InAl$_2$N$_3$ in P6$_3$mc, No. 186 / hybrid DFT (HSE06) / calculated band gap: 2.47 eV